STa6Te3 in Amm2 was studied in rVV10 (remark: without LO-TO splitting), where its highest-frequency Γ mode without LO–TO splitting equals 286 cm^-1.
Within HSE06, S4Sc3 in I4/mmm (+0.8% biaxial strain parallel to (100)) is found to have a calculated energy gap of 0.00 eV.
Cu3NiP4Ru4 in P-43m was studied in GGA-PBEsol, where its E_f equals -0.37 eV atom⁻¹.
Within PET-OMAD-S (machine-learned potential), CdO5Zn4 in R3m (remark: without LO-TO splitting) is found to have a highest-frequency Γ mode without LO–TO splitting of 576 cm^-1.
Within GGA-PBEsol, Al2As4SnZn in I-42m is found to have an electron effective mass of 0.06 m_e.
AuCuI4RbTl in C2 (+1% strain applied along the [100] axis) was studied in r²SCAN, where its calculated lowest direct bandgap equals 2.669 eV.
AuK3O2Rb2Te in Pmm2 was studied in SCAN+rVV10 (remark: doubtful), where its electron effective mass equals 0.96 m_e.
Within LDA, Al2AsCuSe2 in I-4m2 is found to have an E_f of -0.53 eV atom⁻¹.